DFT results

At the PBEsol level, the band of the Mo-O stretch of O bonded to Mo (one mode per cell) at the reacting site after the step N-H* + MoO2Cl2 → N-MoO2Cl* + HCl on aminated monoclinic HfO2(001) covered with bridging NH2 (3.8 per nm²) and bridging OH (3.8 per nm²) (1.1 nm² supercell) (remark: not checked against measurements; the product may have lower forms) shows an infrared intensity I⊥ (per cell, field perpendicular to the surface plane) of 71 km/mol.
According to HSE06 on r2SCAN geometries, an O atom (bonded to 1 In and 3 Zn; 2.72 Å from the defect) at interstitial H (charge -1; as a hydroxyl; nearest metals Zn at 2.3 Å, Zn at 2.4 Å, Ga at 2.7 Å, Zn at 2.9 Å and Ga at 3.0 Å) in amorphous In-Ga-Zn oxide (In:Ga:Zn = 2:1:3) (remark: such values missed their lab check; a learned potential made the glass; it may ionize in a larger cell; metals trap two of the electrons, and in HSE06 such forms are almost never as stable as charge +1) has a C_Q(¹⁷O) of 5.11 MHz.